r²SCAN+rVV10 predicts that the etch step *NH + HCl(g) → Cl (on 1 Ga) + *NH-H (HCl splitting its H-Cl bond) on GaN(10-10), with one OH on each top Ga and one H on each top N (0.99 nm² cell) has a zero-point correction to the reaction energy (from the separated reactants to the product) of 0.14 eV.
r²SCAN+rVV10 predicts that the reaction Si2H5* → SiH2* + SiH3* (decomposition of an adsorbed fragment; the group's SiH3 moves to a surface Si atom that is three or more bonds from its site, and its Si atom bonds to a surface Si atom that is two bonds from its site) at the two atoms of one dimer (Si-Si2H5 and Si-H) on otherwise clean Si(001)-2×1 (2.36 nm² cell) (remark: a state with two lone dangling bonds may have a lower, spin-polarized form; other bonds change too) has a zero-point correction to the reaction energy of 0.03 eV.
r²SCAN+rVV10 gives the etch step ClF3(g) → ClF (near the surface, with no covalent bond to it) + F (on 1 Si and 1 Ti) + F (on 1 Ti) (ClF3 breaking its Cl-F bond) on bare C54-TiSi2(001) (1.57 nm² cell) (remark: the surface is metastable, as it has a lower form) a zero-point correction to the reaction energy (from the separated reactants to the product) of -0.02 eV.
r²SCAN+rVV10 gives the reaction O-H* + (O)2GaMe* → (O)3Ga* + CH4 (later ligand exchange; following O-H* + GaMe3 → O-GaMe2* + CH4 and then O-H* + O-GaMe2* → (O)2GaMe* + CH4; the grafted Ga is bonded to two O of the surface) on amorphous SiO2 with 4.1 OH/nm² (slab model with a 1.45 nm² lateral cell) (remark: may be largely strain; one patch of a glass that a learned potential made) a zero-point correction to the reaction energy (to the separated products) of -0.06 eV.